Simulation summary

At the r²SCAN ΔSCF level, the Si-N pair (Si_Y–N_O) in cubic Y2O3 (charge +2, on the Y site with 6 O at 2.25 to 2.33 Å, atom: N with 1 O at 1.60 Å, 1 Si at 1.74 Å and 2 Y at 2.41 to 3.05 Å, part of the defect) (remark: such values missed their lab check) shows a core-level N 1s binding-energy shift (relative to N on O's site at charge -1) of 4.40 eV, an initial-state part of the N 1s shift (relative to N on O's site at charge -1) of 3.77 eV and a final-state (screening) part of the N 1s shift (relative to N on O's site at charge -1) of 0.63 eV. According to r²SCAN+rVV10, one Cl2 molecule in glassy GeSe2 (energetically preferred site in one glass model, centered 2.97 Å from the nearest atom of the unperturbed network, closest approach Cl–Se at 2.90 Å, guest at rest) (remark: a learned potential made the glass; for the intact gas, which may also react with the glass) has a harmonic wavenumber of the guest with the glass held still (highest mode) of 340 cm-1, a harmonic wavenumber of the guest with the glass held still (2nd highest mode) of 160 cm-1, a harmonic wavenumber of the guest with the glass held still (3rd highest mode) of 140 cm-1, a harmonic wavenumber of the guest with the glass held still (4th highest mode) of 90 cm-1, a harmonic wavenumber of the guest with the glass held still (5th highest mode) of 80 cm-1 and a harmonic wavenumber of the guest with the glass held still (6th highest mode) of 70 cm-1. At the transition-state theory on rev-vdW-DF2//r²SCAN+rVV10 level, the reaction B(C2H5)3(g) + NH2* → NH(B(C2H5)2)* + C2H6(g) (exchange with a surface group; the two bonds swap partners) at a surface Ga atom on otherwise clean GaN(10-10) (a neighbouring N bears H, 1.32 nm² cell) (remark: not checked against measurements) shows a log10 of the rate constant of crossing the barrier in s⁻¹ (from an intermediate, 700 °C) of 7.7, a log10 of the rate constant of crossing the barrier in s⁻¹ (from an intermediate, 900 °C) of 8.6 and a log10 of the rate constant of crossing the barrier in s⁻¹ (from an intermediate, 1100 °C) of 9.3. At the HSEsol level, Al on Ge's site next to Ga on Ge's site in rutile GeO2 (space group P42/mnm) (in its lowest form at each charge) (remark: the pair may not be bound; not checked against measurements) shows a lowest principal value of the elastic dipole (positive if it expands the crystal) (charge -2, Fermi level at the valence band top) of 5.5 eV, a middle principal value of the elastic dipole (positive if it expands the crystal) (charge -2, Fermi level at the valence band top) of 6.0 eV and a highest principal value of the elastic dipole (positive if it expands the crystal) (charge -2, Fermi level at the valence band top) of 6.9 eV. According to r2SCAN meta-GGA, Mg on Al's site next to a vacancy of O in alpha-Al2O3 (space group R-3c) (net spin 0 μB at charge +1 and 1 μB at charge 0) (remark: such energies were too low in their lab check) has a vertical emission energy if radiative (electron capture at charge +1) of 2.53 eV, a vertical photoionization energy (electron release from charge 0) of 5.62 eV, a vertical emission energy if radiative (hole capture at charge 0) of 1.53 eV and a vertical photoionization energy (hole release from charge +1) of 4.62 eV. According to r²SCAN+rVV10, the band of the bend of OH bonded to two Hf (the higher in wavenumber of 2 such; one mode per cell) at the reacting site before the step O-HfCl3* + H2O → O-HfCl2(OH)* + HCl (earlier: HfCl4 binds at O-H and loses Cl as HCl) on hydroxylated monoclinic HfO2(-111), with 2.3 terminal OH and 2.3 bridging OH per nm² (1.3 nm² cell) (remark: such values missed their lab check in r2SCAN+rVV10) has a harmonic wavenumber of 780 cm-1. According to LC-ωPBE-D3(BJ)/SMD//B3LYP-D4, the SiF3-Si(SiH3)2GeH3/OH⁻ etch reaction (SiGe cluster model, Si-Si bond breaking, aqueous) (plus 3 explicit H2O, etchant conc. 1 M, proceeding associatively) (remark: this method missed its lab check; no saddle was found, so a constrained structure stands in for it) has a Gibbs energy of the first transition state relative to the separated reactants (Si-O forms and H transfer, 25 °C) of 41.6 kJ/mol. At the ωB97M-V/SMD//B3LYP-D4 level, the aqueous cleavage of the Si-Si bond of Si(OH)3-SiH2F (a cluster model of silicon) by water (3 further explicit waters, in pure water, associative path) (remark: this method missed its lab check) shows an electronic energy of the reactant complex relative to the separated reactants of -47.8 kJ/mol, an electronic energy of the first transition state relative to the separated reactants (Si-O forms) of -9.2 kJ/mol, an electronic energy of the first intermediate relative to the separated reactants (adduct) of -11.2 kJ/mol, an electronic energy of the second transition state relative to the separated reactants (Si-Si breaks and H transfer) of 35.6 kJ/mol, an electronic energy of the second intermediate relative to the separated reactants (with the bond broken and a new group on the center) of 16.1 kJ/mol and an electronic energy of the third transition state relative to the separated reactants (3 H transfers) of 24.5 kJ/mol. At the r²SCAN+rVV10//rev-vdW-DF2 level, the reaction cyclo[CH(SiCl)CHCHCHCH]* → (Cp)* + SiCl* on Si-terminated Mo5Si3(110) (remark: not checked against measurements) shows a reaction energy (each species adsorbed separately) of 0.41 eV. According to r2SCAN meta-GGA, B trapped at a vacancy of O in IrO2 (space group P42/mnm) (B next to 3 O, host Ir displaced off the lattice sites) (remark: rough, from a coarse k-mesh) has a relaxation volume of 0.5 Å³. According to rev-vdW-DF2, inward diffusion of N at the Si/Ti-terminated TiSi(210) surface (axes b < c < a, the most weakly bound atom of an adsorbed layer of 10.3 N atoms/nm² (10 per cell), with the others left on the surface, from its most stable site up to 2.15 Å deep to that 2.15 to 4.3 Å deep) (remark: not checked against measurements; the layer reconstructs the surface, and other reconstructions may be lower) has an overall barrier (without zero-point energy) of 1.81 eV, a zero-point correction to the barrier of -0.02 eV and a rate prefactor (300 °C) of 7.1e+12 s⁻¹. According to r2SCAN meta-GGA, a Ga atom (bonded to 5 O; 3.72 Å from the defect) at an O vacancy (charge +2; the missing O was bonded to 1 In, 1 Ga and 2 Zn; nearest metals Ga at 1.9 Å, Zn at 2.3 Å, Zn at 2.3 Å, In at 2.8 Å and Zn at 3.4 Å) in non-crystalline In–Ga–Zn oxide with [In]:[Ga]:[Zn] = 1:3:2 (remark: not checked against measurements; a learned potential made the glass; without the cell's charged background, about 0.2 eV higher per unit of positive charge; with the core hole its sign may differ) has an initial-state Ga 1s binding-energy shift (relative to its element's mean in the defect-free film) of 0.09 eV and an initial-state Ga 1s binding-energy shift (relative to the same atom without the defect) of -0.09 eV. According to r²SCAN ΔSCF on r²SCAN+rVV10 geometries, a C atom (in C2H5; bonded to 3 H and C; one of 2 alike) of the adsorbed product of the step ZnEt* → Zn* + Et* (earlier: ZnEt2 dissociates at its bond to Et) on clean TiN(100) (surface concentration Γ = 0.86 nm⁻²) (remark: not checked against measurements; the product may have lower forms) has a core-level C 1s binding-energy shift (relative to C bonded to 3 H and C in gaseous ZnEt2, after adding the adsorbate-free surface's work function) of -2.60 eV, an initial-state part of the C 1s shift (relative to C bonded to 3 H and C in gaseous ZnEt2, after adding the adsorbate-free surface's work function) of -0.53 eV and a final-state (screening) part of the C 1s shift (relative to C bonded to 3 H and C in gaseous ZnEt2, after adding the adsorbate-free surface's work function) of -2.07 eV. According to PBEsol ΔSCF on r²SCAN+rVV10 geometries, a C atom (bonded to 3 H and C; one of 3 alike) of intact adsorbed (3-aminopropyl)triethoxysilane on bare Cu(111) slab (surface concentration Γ = 0.67 nm⁻²) (remark: its lab check passed, but had no case like this) has a core-level C 1s binding energy (from the Fermi level, calibrated to one measured line) of 284.58 eV. According to r2SCAN meta-GGA, bulk diffusion of Ta in Mo (remark: this method missed its lab check) has a migration barrier of the pair of substitutional Ta and a vacancy on Mo sites of 1.42 eV. According to rev-vdW-DF2, the reaction SiH3CH3* → SiH2CH3* + H* on Si-terminated C54-TiSi2(111) precovered with 1.7 C6H6 per nm² (1.82 nm² cell) (remark: this method missed its lab check on clean surfaces' barriers) has a reverse activation barrier from the separately adsorbed products of 0.40 eV. At the LAK on r²SCAN geometries level, an In atom (bonded to 6 O; to 5 O without the defect; 3.68 Å from the defect) at an O vacancy holding one H (charge -1; as H on metal; the missing O was bonded to 3 In and 1 Ga; nearest metals Ga at 1.7 Å, In at 1.9 Å, In at 2.4 Å, In at 2.5 Å and In at 3.6 Å) in indium gallium oxide (amorphous, 3 In per 1 Ga) (remark: such values missed their lab check, which had only other elements; a learned potential made the glass; it may ionize in a larger cell; metals trap two of the electrons, and in HSE06 such forms are almost never as stable as charge +1) shows a quadrupole coupling C_Q of ¹¹⁵In of 278 MHz. At the HSE06 ΔSCF on r²SCAN+rVV10 geometries level, a C atom (in C9H17N2O3Zr; bonded to 3 H and N; one of 3 alike) of the adsorbed product of the step O-Zr(C5H5)(NMe2)2* + O3 → O-Zr(C5H5)(NMe2)(NMeCH2-OOOH)* (earlier: ZrCp(NMe2)3 binds at O-H and loses NMe2 as HNMe2) on α-cristobalite SiO2(101) with 4.9 single silanols per nm² (coverage 0.61 per nm²) (remark: not checked against measurements; the product may have lower forms) shows a core-level C 1s binding-energy shift (relative to C bonded to 3 H and N in gaseous ZrCp(NMe2)3) of 0.48 eV. According to HISS + transition-state theory with r²SCAN prefactors, an O vacancy in amorphous In-W oxide (In:W = 5:1) (mean over sites) (remark: a learned potential made the glass; not checked against measurements; only 12 of 24 sites gave a value; in r2SCAN it would probably ionise first at most sites; a larger cell would probably lower r2SCAN's barrier at some sites) has a log10 of the lowest-barrier hop's rate per second (charge 0, the vacancy moves, at 100 °C) of -8.8, a log10 of the lowest-barrier hop's rate per second (charge 0, the vacancy moves, at 250 °C) of -2.3 and a log10 of the lowest-barrier hop's rate per second (charge 0, the vacancy moves, at 400 °C) of 1.3. According to rev-vdW-DF2, the dissociation step Al(CH3)(a) → Al(a) + CH3(a) on rhodium (100) has a Al-C distance in the transition state (breaking bond) of 2.85 Å, a magnitude of the transition state's imaginary frequency (rigid slab) of 78 cm-1, a net Bader charge on the adsorbate in the transition state of 1.21 e and a zero-point correction to the forward barrier of -0.03 eV. At the PBEsol on r²SCAN geometries level, interstitial Pd diffusion in V2AlC (space group P63/mmc) (remark: not checked against measurements) shows a migration barrier (within the (001) plane) of 0.44 eV, a upper bound on the migration barrier (in all three dimensions) of 9.25 eV and a solution energy at the highest saddle (against bulk Pd) of 2.46 eV. At the G0W0@ωB97X-D3(BJ)//ωB97X-D3(BJ) level, gaseous Ga(NH2)(NHtBu)2 (name: amidobis(tert-butylamido)gallium) (remark: not checked against measurements) shows a binding energy of occupied level 26 (counted from the highest, with levels of like energy grouped) of 27.2 eV. According to rev-vdW-DF2, AlH(CH3) adsorbate on Al/Ni-terminated NiAl(110) with a preadsorbed dmap density of 2.4 nm⁻² (1.64 nm² cell, dmap: 1-dimethylamino-2-propoxide) (remark: the layer has a lower arrangement that the search missed) has a net Bader charge on the adsorbate of 0.83 e, a work function change on adsorption of 0.15 eV and a highest harmonic wavenumber of the adsorbate of 3007 cm-1. According to LAK on r²SCAN geometries, a Zn atom (bonded to 4 O; 3.42 Å from the defect) at interstitial H (charge -1; as a hydroxyl; nearest metals Zn at 2.4 Å, Zn at 2.5 Å, Ga at 2.6 Å, Zn at 2.7 Å and Ga at 3.2 Å) in gallium zinc oxide (amorphous, 1 Ga per 2 Zn) (remark: such values missed their lab check; a learned potential made the glass; the structure isn't a minimum in HSE06; metals trap two of the electrons, and in HSE06 such forms are almost never as stable as charge +1; includes a lasting rearrangement of the glass) has a quadrupole coupling C_Q of ⁶⁷Zn of 16.3 MHz. According to LAK on r²SCAN geometries, S-doped GaP (F-43m, 7.7×10²⁰ cm⁻³, 3.12% of P sites substituted) (neutral dopants in a periodic supercell, undoped r2SCAN lattice parameters, without SOC) (remark: the same calculation in HSE06 missed its lab check; the sampled k-points may miss some valleys) has an optical effective mass (undoped host with as many electrons in jellium) of 0.443 m_e and a unscreened plasma energy (undoped host with as many electrons in jellium) of 1.55 eV. According to ωB97X-D3(BJ), the gas-phase ligand exchange Sn(CH3)4 + BH3 → SnH(CH3)3 + BH2CH3 has a Sn-H distance (new bond in the first product) of 1.72 Å, a Sn-H Mayer bond order (new bond in the first product) of 0.93, a Hirshfeld charge on the Sn in the first product of 0.47 e, a B-C distance (new bond in the second product) of 1.56 Å, a B-C Mayer bond order (new bond in the second product) of 1.16 and a Hirshfeld charge on the B in the second product of 0.18 e. According to ωB97X-D3(BJ), the gas-phase insertion MoCp2Cl2 + SiCl2 → Mo(SiCl3)Cp2Cl has a Hirshfeld charge on the Mo in the product of 0.39 e and a Hirshfeld charge on the Si in the product of 0.18 e. According to r2SCAN meta-GGA, Zr on W's site in amorphous Ni55W45 (mean over sites) (remark: a learned potential made the glass) has a Bader charge of Zr of 1.47 e, a Bader volume of Zr of 12.9 Å³, a magnetic moment of Zr of 0 μB and a distance from Zr to its nearest atom of 2.53 Å. According to LAK on r²SCAN geometries, AlN (P63mc) with O on 1.39% of the N sites (6.7×10²⁰ cm⁻³) (periodic array of neutral dopants, at the undoped r2SCAN lattice, no spin-orbit coupling) (remark: not checked against measurements) has a shift on doping of the lowest level into which the conduction band edge splits of -0.196 eV, a spectral weight of the lowest level into which the conduction band edge splits of 87 %, a shift on doping of the second-lowest level into which the conduction band edge splits of 0.482 eV and a spectral weight of the second-lowest level into which the conduction band edge splits of 9 %. According to transition-state theory with Eckart tunneling on ωB97M-V//ωB97X-D3(BJ), the gas-phase formation of MoBr3Cl and BBrCl2 from MoBr4 and BCl3 via ligand exchange (remark: not checked against measurements; one step's saddle wasn't found in DFT) has a log10 of the rate constant in cm³ molecule⁻¹ s⁻¹ (100 °C, high-pressure limit) of -17.4, a log10 of the rate constant in cm³ molecule⁻¹ s⁻¹ (200 °C, high-pressure limit) of -16.7, a log10 of the rate constant in cm³ molecule⁻¹ s⁻¹ (300 °C, high-pressure limit) of -16.2 and a log10 of the rate constant in cm³ molecule⁻¹ s⁻¹ (400 °C, high-pressure limit) of -15.9. According to rev-vdW-DF2, H elimination from adsorbed Si3H8 to adsorbed SiH3SiHSiH3 on Si-terminated RhSi(011) (MnP-type, lattice axes b < a < c) carrying 8.8 Cl/nm² (in-plane cell area 1.58 nm²) (remark: not checked against measurements; an adsorbed state may be short-lived) has a reaction energy (each species adsorbed separately) of -1.44 eV. At the r²SCAN on HSE06 geometries level, Tc on Sn's site in rutile SnO2 (space group P42/mnm) (charge +1, spin 1, about C2h symmetry, nucleus: O with 1 Tc at 1.99 Å and 2 Sn at 2.09 to 2.10 Å, 1.99 Å from the atom with the most spin, mean of 2 alike) shows a quadrupole coupling eQVzz/h of ¹⁷O of 5.53 MHz and a net spin on the atom (in its Voronoi cell) of 0.089 electrons.